DFT results

When a Si dangling bond (backed by two C and one N) with added O near the interface of nitrided SiO2 on 4H-SiC(11-20) (0.7 Å into the 4H-SiC from interface 2) is calculated with DFT-HSE06 (remark: one site in one model; the passivant also bonds to other atoms), the total spin moment in charge state +1 is 0.00 μ_B, the nearest-neighbour distance of the O atom (O–N), q = +1 is 1.495 Å and the net atomic charge on the O atom from IAO population analysis, charge state +1 is -0.50 e.